formula, system, method, remark, ¹⁷O QCC (C_Q) [MHz], asymmetry parameter η of the electric field gradient tensor
Ga2O3 in the amorphous state, "O atom (bonded to 4 Ga at 1.87 to 2.18 Å), non-defective cell, melt-quench realization 8", r2SCAN, such values missed their lab check; a learned potential made the glass, 2.94, 0.76